Computed values

Crystal, Symmetry, System, Method, Remark, Result, lab value
NbSn₂, "I4/mcm, tetragonal", -, HSEsol, -, computed bandgap energy 0.0 eV, "NbSn2 (Fddd): band gap 0 eV (a metal, no gap)"
FeNiTe, P-3m1, "sheet, 1 layer", HSE06+D3(BJ), doubtful: it includes the strain energy of another functional's geometry, ΔEf -0.1 eV atom⁻¹, -
YScVAsO₈, "I-4m2, tetragonal", -, B3LYP, -, computed bandgap energy 5.3 eV, -
BaCoAuP, P4/nmm, "(100) surface, 7.6 Å film", HSE06 hybrid DFT, -, computed bandgap energy 0.0 eV, -
MgCd3Hg3S7, Cm, -, r2SCAN meta-GGA, -, computed maximum gap around the Fermi energy 0.853 eV; computed energy of the lowest unoccupied state relative to the highest occupied state 0.853 eV, -
Ti2Mo2SeTe7, P3m1, "P substituting for Te (site 2 of 7), 1 in 21", rVV10, -, DOS within ~0.4 eV of EF 0.426 states/eV per atom, -
Nb₅Al(010), "Cmmm, orthorhombic", film thickness 13.6 Å, DFT-LDA, -, DOS within ~0.2 eV of EF 1.036 states/eV per atom, -
Ag₄SbSe₄(110), "C2/m, monoclinic", film thickness 11.0 Å, HSE06 hybrid DFT, -, DOS within ~0.2 eV of EF 0.221 states/eV per atom, -